Simulation summary

GFN1-xTB (tight binding) run on W₄S₄Se₃Te (space group #6) (remark: doubtful: it relaxed to a cell whose proportions differ from the given one's by over 8%) finished: K_0 = 67 GPa
MACE-MPA-0 (machine-learned potential) run on W₆ReMo (space group #47), 2:2 superlattice finished: K_0 = 307 GPa
MACE-MPA-0 (machine-learned potential) run on ScTaO₄ (space group #65) finished: K_0 = 187 GPa
PET-OMat-S (machine-learned potential) run on CoPtSi2 (space group P4mm) finished: K_0 = 191 GPa
PBE+D3(BJ) run on SiS2-type BeCl₂ finished: K_0 = 11 GPa
PET-MAD-S 1.6 (machine-learned potential) run on InGaSb₂ (space group #156), 1:1 superlattice finished: K_0 = 44 GPa
SevenNet-0 (machine-learned potential) run on Al₂PBr (space group #31) finished: K_0 = 21 GPa
SevenNet-l3i5 (machine-learned potential) run on GaBNAs (space group #156) finished: K_0 = 88 GPa
SevenNet-0 (machine-learned potential) run on Ta₂VN₃ (space group #174) finished: K_0 = 270 GPa
PET-OMAD-S (machine-learned potential) run on Zr₂TaNbN₄ (space group #8), 1:1 superlattice finished: K_0 = 266 GPa
PET-OMAD-S (machine-learned potential) run on PdPtBiSn (space group #156), 1:1 superlattice finished: K_0 = 113 GPa
rigid-ion Morse (force field) run on TiSnO₄ (space group #65), 1:1 superlattice finished: K_0 = 222 GPa